compound, space group, case, theory, remark, result, expt.
(100)-oriented CdKSb surface, "P4/nmm, no. 129", film thickness 14.4 Å, DFT (r2SCAN), -, surface formation energy 0.36 J m-2, -
C4HfTa3, "Pm-3m, no. 221", "nitrogen substituting for carbon (next to 2 Hf and 4 Ta), 1 of 16 replaced", DFT (r2SCAN), -, density of electronic states g(E) within roughly 0.4 eV on either side of the Fermi level 0.300 states/eV per atom, -
3R-MoTe2, "R3m, no. 160", "neutral molybdenum vacancy defect, 36 atoms/cell", r2SCAN+rVV10, -, "avg. 1NN radial relaxation around the defect (+ outward, − inward) -0.157 Å; max. displacement of host atoms 0.298 Å", -
keatite (O2Si), -, "(001) face, film thickness 9.1 Å", DFT (PBEsol), -, E_vac − E_VBM 7.82 eV, O2Si (amorphous): ionisation energy 9.4 eV
wurtzite AlAs, P63mc, "(10-10) surface, 6.9 Å film", DFT (r2SCAN), -, electron affinity 3.71 eV, AlAs (F-43m): electron affinity 3.5 eV (approximate value)
Li6Sb2Se3S3, P1, -, DFT (PBE), -, calculated energy band gap 1.90 eV, -
(100)-oriented FeSeTe surface, "Pmn21, no. 31", film thickness 7.5 Å, DFT (PBE), doubtful, mean nearest-neighbor separation 2.341 Å; separation of the film's two opposite outermost atomic planes 5.879 Å; minimum interatomic distance 2.249 Å, -
(100)-oriented BCLa surface, "I4mm, no. 107", film thickness 6.0 Å, r2SCAN+SOC, doubtful: it includes the strain energy of another functional's geometry, surface formation energy 1.30 J m-2, -
Co3Fe6Ni2Pd, "Cmmm, no. 65", "neutral cobalt vacancy defect (next to 8 Fe, 3 Ni and 1 Pd), 24 atoms/cell", DFT (r2SCAN), -, density of electronic states g(E) within roughly 0.4 eV on either side of the Fermi level 0.756 states/eV per atom; spin polarization near E_F -64.97 %; total spin moment per cell 46.2 μB; maximum local spin moment 2.993 μB, -
(010)-oriented AlGaInP3 surface, "Cm, no. 8", film thickness 5.9 Å, DFT (PBEsol), -, calculated minimum vertical band gap 0.820 eV, -
B6La, "Pm-3m, no. 221", "neutral lanthanum self-interstitial, 28 atoms/cell", WC, -, density of electronic states g(E) within roughly 0.4 eV on either side of the Fermi level 0.232 states/eV per atom, -
(110)-oriented rock-salt NY surface, "Fm-3m, no. 225", film thickness 3.5 Å, DFT (PBEsol), -, electron affinity 1.89 eV, -